rhodium (#225), relaxed [100] tensile loading at a fixed hydrostatic pressure of 4 GPa, with the pressurized crystal as the stress and strain reference by DFT (r2SCAN) (remark: run without spin, though a magnetic state lies lower at the highest stress) → interatomic distance for the most elongated Rh–Rh neighbor pair under 0% tensile strain 2.675 Å, interatomic distance for the most elongated Rh–Rh neighbor pair under 1% tensile strain 2.684 Å, interatomic distance for the most elongated Rh–Rh neighbor pair under 2.5% tensile strain 2.699 Å, interatomic distance for the most elongated Rh–Rh neighbor pair under 5% tensile strain 2.725 Å, interatomic distance for the most elongated Rh–Rh neighbor pair under 7.5% tensile strain 2.752 Å, interatomic distance for the most elongated Rh–Rh neighbor pair under 10% tensile strain 2.780 Å